Mg₄AgAu₃ (Im3̄m, #229) was studied in WC (remark: doubtful: it includes the strain energy of another functional's geometry), where its mixing enthalpy with respect to Pm3̄m MgAu and Pm3̄m MgAg equals -5.372 meV per atom.